First-principles data

* Hf1 Os1 P1 (P-62m, hexagonal): RPBE (remark: not checked against measurements; the lattice has imaginary phonons at 295 K in one or more functionals) specific Sharvin conductance, (0001) plane 0.734 ×10¹⁵ S/m², specific Sharvin conductance, (10-10) plane 0.278 ×10¹⁵ S/m², specific Sharvin conductance, (11-20) plane 0.276 ×10¹⁵ S/m², specific Sharvin conductance, (10-11) plane 0.628 ×10¹⁵ S/m², mean ballistic G/A, averaged over all planes 0.469 ×10¹⁵ S/m²
* Al1 Lu1 Si1 (Cmcm, orthorhombic): DFT-r2SCAN (remark: not checked against measurements) specific Sharvin conductance, (111) plane 0.456 ×10¹⁵ S/m², mean ballistic G/A, averaged over all planes 0.404 ×10¹⁵ S/m²